With rVV10, we obtain for Hf2VS6 (P-31m, no. 162) a formation energy from the elements of -1.40 eV atom⁻¹.

Calculations on Sc3Se (Cmcm, no. 63) with r²SCAN yield a mean atomic volume of 21.3 Å³ per atom.

With PBEsol, we obtain for rubidium-site barium in RhRb2F6 (P-3m1, no. 164) (1 out of 6) a DOS near E_F (about ±0.4 eV) of 0.639 states/eV per atom, a spin polarization near E_F of -39.30 %, a net spin magnetization integrated over the cell of 2 μ_B and a highest spin magnetic moment among all atomic sites of 0.405 μ_B.

Calculations on a neutral silicon vacancy in MnCu2SiS4 (I-42m, no. 121) (32-atom simulation cell) with r2SCAN+rVV10 yield a net spin magnetization integrated over the cell of 16 μ_B and a highest spin magnetic moment among all atomic sites of 4.280 μ_B.

Calculations on selenium-site sulfur (next to 1 Al and 2 In) in AlIn4CuSe8 (P-42m, no. 111) (12.5% S doping) with r²SCAN yield a calculated largest energy gap near the Fermi level of 0.606 eV and a calculated HOMO-LUMO gap of 0.606 eV.

With r²SCAN, we obtain for a neutral oxygen vacancy in Hf6O (P-31m, no. 162) (in the hafnium-rich limit, using a cell of 28 atoms) an E_f of 0.07 eV.

Calculations on Be2Sn2PAs3 (C2) with HLE17 (remark: doubtful) yield a m_e* of 0.26 m0.

With HSE06, we obtain for ordered Hf0.75Ti0.25O2 (Immm, no. 71) a calculated bandgap energy of 4.25 eV.

With PBEsol, we obtain for the (100) facet of NpAsTe (P4/nmm, no. 129) (4.1 Å thick) a net magnetization of 1.23 μB/atom.

Calculations on a neutral scandium vacancy in AuScO3 (Cmmm, no. 65) (30-atom simulation cell) with PBEsol (remark: doubtful: the moment doesn't fit the electron count, so bands are partly filled on this k-mesh) yield a net spin magnetization integrated over the cell of 2.74 μ_B and a highest spin magnetic moment among all atomic sites of 0.402 μ_B.

Calculations on the (100) facet of Pd2SrSi2 (I4/mmm, no. 139) (6.4 Å thick) with AM05 yield an E_vac − E_F of 3.19 eV.

With PBEsol, we obtain for SnAg2BaS2Se2 (C2, no. 5) a G_Hill of 14.52 GPa, an E_VRH of 38.59 GPa, a Hill-averaged Poisson ratio of 0.329, a longitudinal wave velocity of the polycrystalline aggregate of 3.186 km/s, a S-wave velocity of the polycrystalline material of 1.610 km/s and a Debye temperature from elastic constants of 182.1 K.

Calculations on tin-site lead (site 1 of 2) in SnZrS3Se (P3m1, no. 156) (1 out of 6) with LC-ωPBE yield a calculated largest energy gap near the Fermi level of 5.789 eV and a calculated HOMO-LUMO gap of 5.789 eV.

Calculations on a neutral aluminum-on-gallium antisite defect (site 1 of 3) in AlGa6YN8 (P-42m, no. 111) (32-atom supercell, referenced to the pure elements) with HSE06 yield an E_f of -1.81 eV.

With OFR2, we obtain for ZrMoSi (Pnma) a DOS near E_F (about ±0.4 eV) of 0.470 states/eV per atom.

With HSE06, we obtain for V5Cs2O13 (I4mm, no. 107) a calculated HOMO-LUMO gap of 2.212 eV and a highest spin magnetic moment among all atomic sites of 0.707 μ_B.